{"formula": "CaCuSn", "sg": "P31m", "case": "neutral Ca interstitial, 27-atom cell", "xc": "optPBE-vdW", "N(E) within ~0.4 eV of E_F [states/eV per atom]": 0.463}